First-principles data

* CH3CH2I(ads) → C2H5(ads) + I(ads) on Me-amd-precovered (3.1 nm⁻²) Ru(0001), 1.59 nm² cell, Me-amd: N,N'-dimethylacetamidinate: harmonic transition-state theory on r2SCAN+rVV10//rev-vdW-DF2 (remark: the same calculation in rev-vdW-DF2 missed its lab check on clean surfaces' barriers; any barrier to entering the layer is left out) log10 γ (reaction probability per gas-phase collision with the surface, no blocking by the layer, 300 °C) 0.0